First-principles data

DFT (PBEsol) run on Hf2Si3C5 (space group Imm2) finished: formation energy = -0.17 eV per atom
DFT (PBEsol) run on ScTi5 (space group P-62m), lattice parameters set to ScHf5 values (remark: doubtful) finished: resistivity at 300 K = 206.0 μΩ cm
PET-MAD-S 1.6 (machine-learned potential) run on CsRb3Na4Se2Te2 (space group I4mm) finished: shear modulus (Hill average) = 10.42 GPa, Young's modulus (Hill average) = 26.40 GPa, highest zone-centre vibration of the computed cell = 209.7 cm⁻¹, energy of mixing from Rb2Na2SeTe and Cs2Na2SeTe in the P4mm structure = 1.184 meV/atom, Poisson's ratio (Hill average) = 0.267, longitudinal speed of sound in a polycrystal = 3.028 km/s
SCAN+rVV10 run on Mg2BeHgTe4 (space group P-42m) finished: volume = 30.3 Å³ per atom